LiGdPtSn (space group F-43m) by r2SCAN shifted to the HSE06 gap => direct absorption at 589 nm 42 per μm, efficiency of an ideal solar cell 0.5 μm thick by direct absorption 18.4 %